Computed values

According to DFT (PBEsol), Ga2GeTe (I-42d) has a lowest zone-center optical phonon frequency (negative if imaginary) of 53.65 1/cm.
At the MACE-MPA-0+D3(BJ) (machine-learned potential) level, AlGaIn2As3P (Cm) (biaxial ε∥ = -1%, (001) plane) shows a lowest zone-center optical phonon frequency (negative if imaginary) of 51.71 1/cm.
According to HSE06 hybrid DFT, GaIn2Y2N5 (R-3m) (biaxial ε∥ = -2.25%, (10-10) plane) has a lowest zone-center optical phonon frequency (negative if imaginary) of 31.00 1/cm.
At the r2SCAN meta-GGA level, Y4PSb3 (Cmmm) (same cell size and shape as Sc4PSb3) shows a lowest zone-center optical phonon frequency (negative if imaginary) of 79.28 1/cm.
According to DFT (PBEsol), AlGaP2 (R3m) (biaxial ε∥ = +0.75%, (0001) plane) has a lowest zone-center optical phonon frequency (negative if imaginary) of 90.22 1/cm.
At the DFT-LDA level, lead(II) oxide (P6_3/mmc) shows a lowest zone-center optical phonon frequency (negative if imaginary) of -141.2 1/cm.
According to DFT (PBEsol), RbH (R3m) (on the lattice of CsH) has a lowest zone-center optical phonon frequency (negative if imaginary) of 33.01 1/cm, an average electronic part of the relative permittivity of 2.834, a directionally averaged long-wavelength refractive index of 1.683 and a ne − no of 0.020.
At the PET-OMAD-S (machine-learned potential) level, Ca2SeH2 (I4/mmm) shows a lowest zone-center optical phonon frequency (negative if imaginary) of 98.28 1/cm.
According to DFT (PBEsol), barium orthogermanate (I4/mmm) has a lowest zone-center optical phonon frequency (negative if imaginary) of 102.3 1/cm, an average electronic part of the relative permittivity of 4.567, a directionally averaged long-wavelength refractive index of 2.137 and a ne − no of -0.024. In the lab, Ba2GeO4 (orthorhombic, Pnma) shows a refractive index of 1.87 (at 589 nm, greatest principal value).
At the r2SCAN meta-GGA level, Ga5AlP6 (Pmm2) shows a lowest zone-center optical phonon frequency (negative if imaginary) of 76.19 1/cm, an average electronic part of the relative permittivity of 8.996 and a directionally averaged long-wavelength refractive index of 2.999.
According to r2SCAN meta-GGA, Sr2OIBr (Ima2) (biaxial ε∥ = +1.5%, (100) plane) has a lowest zone-center optical phonon frequency (negative if imaginary) of 32.95 1/cm, an average electronic part of the relative permittivity of 3.340 and a directionally averaged long-wavelength refractive index of 1.828.
According to DFT-LDA, NbPbO3 (Pm-3m) has a lowest zone-center optical phonon frequency (negative if imaginary) of 62.93 1/cm.